Computed values

We ran PBEsol on LaSc₃Se₆ (space group Imm2) and found that its formation energy per atom is -1.65 eV/atom.
We ran BLYP on MoFe2Pt3 (space group P4/mmm) (-0.8% biaxial strain in the (001) plane) and found that its D(E) averaged from about 0.2 eV below to about 0.2 eV above E_F is 0.705 states/eV per atom, its spin polarisation near the Fermi level is -12.53 % and its maximum local spin moment is 2.848 μ_B.
We ran PBEsol on Sn₃Si₅ (space group Pmm2) and found that its formation energy per atom is 0.14 eV/atom.
We ran r2SCAN on SrPb₅Te₆ (space group C2/m) (-3% biaxial strain parallel to (001)) and found that its strain energy E_s is 12.10 meV atom⁻¹ and its mean in-plane normal stress in the tension-positive convention is -1.847 GPa.
We ran PBEsol on Ba₂Rh₂Zn (space group Immm) and found that its D(E) averaged from about 0.2 eV below to about 0.2 eV above E_F is 0.369 states/eV per atom and its energy relative to the R3̄m phase is 4.88 meV atom⁻¹.
We ran r2SCAN on Ba₂IrO₄ (space group I4/mmm) (+2% biaxial strain parallel to (001)) and found that its D(E) averaged from about 0.2 eV below to about 0.2 eV above E_F is 0.575 states/eV per atom, its strain energy E_s is 10.67 meV atom⁻¹ and its mean in-plane normal stress in the tension-positive convention is 5.410 GPa.
We ran PBEsol on Cs₂CuMnI₅Cl (space group Fmm2) (two-up, one-down spin sequence) and found that its magnetic moment is 0.13 μ_B/atom.
When X2-scandium oxyorthosilicate (space group C2/c) is calculated with rigid-ion Morse (force field), the mean atomic volume is 12.1 Å3/atom.